First-principles data

Within DFT-PBE, Y$_3$Cu$_3$Sb$_4$ (I$\bar{4}$3d) is found to have a calculated least direct gap of 0.40 eV.